DFT results

DFT-PBEsol predicts that Fe-site Zn in Nb2Fe3Co intermetallic (space group P6_3/mmc) (1 in 18) has a substitution energy of 0.4 eV.
r2SCAN+D3(BJ)-ATM predicts that ordered In0.5Ga0.5As0.5Sb0.5 (space group Cm) has a volume of 28 Å³/atom.
SCAN+rVV10 gives a neutral Si vacancy (site 2 of 4) in Si4C (space group C2/m) (30-atom cell) a density of states within about 0.4 eV of the Fermi level of 0.249 states/eV per atom.
DFT-PBEsol gives a (110) slab of ScHfIrPd intermetallic (space group F-43m) (11.5 Å film) a density of states within about 0.2 eV of the Fermi level of 0.609 states/eV per atom.
DFT-r2SCAN gives monoclinic wolframite-type CuWO4(001) (5.0 Å film) (remark: not the ground state) a largest spin moment on one atom of 0.681 μB.
DFT-r2SCAN predicts that a (001) slab of MnAu2Ag6 intermetallic (space group C2/m) (12.1 Å film) (remark: doubtful) has a spin polarisation near the Fermi level of -8.61 %.
PET-OMat-S (machine-learned potential) gives Hf3PdNiCuAl3 (space group P-6) a shear modulus (Hill average) of 55.81 GPa, a Young's modulus (Hill average) of 146.2 GPa, an elastic constant C11 of 194.1 GPa, an elastic constant C12 of 79.94 GPa, an elastic constant C13 of 111.7 GPa and an elastic constant C33 of 160.8 GPa.
r2SCAN+rVV10 predicts that a (111) slab of Rb2MnI6 (rubidium manganese iodide) (space group Fm-3m) (19.2 Å film) has a work function of 5.7 eV.
DFT-HSE06 predicts that Ti4C (titanium carbide) (space group R-3m) has a theoretical band gap of 0.0 eV.
DFT-PBEsol gives Hg2InSe (space group C2/m) a lattice constant a of 16.09 Å, a lattice constant b of 4.052 Å, a lattice constant c of 6.933 Å, a density of 9.030 g/cm³, a mean distance to the nearest neighbour of 2.837 Å and a β of the conventional cell of 104.4 °.
B3PW91 gives Cd-site Cu (next to 3 S and 1 Se) in ordered Mg0.25Cd0.75S0.75Se0.25 (space group P1) (1 in 12) a net spin moment of the cell of 1 μB and a largest spin moment on one atom of 0.411 μB.
MVS predicts that TbIr2Si2 (space group P4/nmm) has a density of states within about 0.2 eV of the Fermi level of 0.628 states/eV per atom, a spin polarisation near the Fermi level of -29.98 % and a largest spin moment on one atom of 5.950 μB. Experimentally, TbIr2Si2 (I, I4/mmm) has an ordered moment of 8.1 μB (for Tb).
r2SCAN+SOC gives the (110) surface of MoRh (space group P4/mmm) (11.5 Å film) a surface energy of 3.0 J/m2.
r2SCAN+D3(BJ)-ATM predicts that IrGa4Al intermetallic (space group I4/mcm) has a density of states within about 0.4 eV of the Fermi level of 0.350 states/eV per atom.
DFT-r2SCAN gives CoRuNi2Si2 (cobalt ruthenium nickel silicide) (space group Pmn2_1) a net moment of 0.3 μB/atom.
r2SCAN+SOC gives TaMoS3Te (space group P2/m) (remark: doubtful: it includes the strain energy of another functional's geometry) an energy of formation of -0.9 eV/atom.